DFT results

With PET-OMat-S (machine-learned potential), we obtain for the lanthanum iron germanide LaFeGe (I41md) (remark: not the ground state) a lowest ω_opt(Γ) (< 0 if imaginary) of 75.19 cm⁻¹.
Calculations on intermetallic Ni2PtPd (P4/mmm) with hybrid DFT (HSE06) yield a magnetic moment per atom of 0.74 μB/atom.
With r2SCAN50, we obtain for GaAl3As2BiSb (Cm) a calculated band gap of 2.91 eV.
With PET-OMAD-S (machine-learned potential), we obtain for the strontium aluminum arsenide SrAl2As2 (P63/mmc) an elastic stiffness c44 of 40.13 GPa, a ν (Hill average) of 0.216, an isotropic aggregate VP of 5.242 km/s, a transverse sound velocity vt of the polycrystalline aggregate of 3.156 km/s and a ΘD (elastic) of 358.4 K.
Calculations on the yttrium scandium aluminum nitride Y3Sc2Al2N7 (R-3m) with PET-MAD-S 1.6 (machine-learned potential) (remark: without LO-TO splitting) yield a highest Γ-point phonon frequency of 687 cm⁻¹.
With N12, we obtain for intermetallic PdZn3 (I4/mmm) a N(E) within ~0.2 eV of EF of 0.207 states/eV per atom and a mean magnitude of the group velocity on the Fermi surface of 10.48 10⁵ m/s.
With DFT (r2SCAN), we obtain for BeZnGe2Sb4 (I-4) a lowest ω_opt(Γ) (< 0 if imaginary) of 64.15 cm⁻¹.
With hybrid DFT (HSE06), we obtain for Sr2FeO2F2 (I4/mmm) (-1.2% uniaxial strain along [110]) a cell volume per atom of 14.8 Å^3/atom.
With DFT (LDA), we obtain for the vanadium chromium boride VCrB2 (Amm2) (at 10 gigapascals) a N(E) within ~0.2 eV of EF of 0.538 states/eV per atom and a mean magnitude of the group velocity on the Fermi surface of 3.584 10⁵ m/s.
Calculations on MgTlInSnS4 (I222) with PET-OMAD-S (machine-learned potential) (remark: doubtful: the cell and its end members may not have kept one structure) yield an energy of mixing ΔE_mix (reference states: MgTl2SnS4 and MgIn2SnS4, both in space group I-42m) of 1.417 meV/atom.
With r2SCAN+rVV10, we obtain for the hafnium platinum sulfide HfPtS4 (P-3m1) a cell volume per atom of 20.6 Å^3/atom.
With DFT (PBEsol), we obtain for intermetallic CaZrCo2 (P4/mmm) a magnetic moment per atom of 0.09 μB/atom.
Calculations on intermetallic Hf2NbGa (P4/mmm) with DFT (PBEsol) yield a heat of formation of -0.27 eV per atom.
With MACE-MPA-0 (machine-learned potential), we obtain for the cadmium cobalt oxide CdCo2O3 (P3m1) (remark: not the ground state) a cell volume per atom of 13.6 Å^3/atom.
Calculations on AlB2P3 (P3m1) with DFT (r2SCAN) yield a calculated band gap of 0.50 eV.
With MS-B86bl, we obtain for intermetallic MgRhNiIn (F-43m) a N(E) within ~0.2 eV of EF of 0.557 states/eV per atom and a mean magnitude of the group velocity on the Fermi surface of 4.343 10⁵ m/s.
With DFT (r2SCAN), we obtain for the lead strontium tantalum oxide Pb3SrTa2O9 (P63/m) a cell volume per atom of 16.0 Å^3/atom.
With AM05, we obtain for Ti6CN5 (R32) a calculated band gap of 0.00 eV.
With PET-OMAD-S (machine-learned potential), we obtain for VPd (Pmma) a lowest ω_opt(Γ) (< 0 if imaginary) of 102.5 cm⁻¹.
Calculations on MgCN2 (R-3m) with hybrid DFT (HSE06) yield a cell volume per atom of 10.9 Å^3/atom.
Calculations on the magnesium zirconium nitride MgZr3N4 (I4/mmm) with hybrid DFT (HSE06) yield a heat of formation of -1.69 eV per atom.
With hybrid DFT (HSE06), we obtain for intermetallic Ti2MoPt (Fm-3m) a N(E) within ~0.2 eV of EF of 0.195 states/eV per atom and a mean magnitude of the group velocity on the Fermi surface of 4.361 10⁵ m/s.
Calculations on the beryllium mercury zinc sulfide BeHgZn2S4 (R3m) with hybrid DFT (HSE06) yield a calculated lowest direct bandgap of 2.058 eV.
Calculations on MgCdO2 (R3m) (+3.6% biaxial strain in the (0001) plane) with DFT (PBEsol) yield a calculated band gap of 0.71 eV.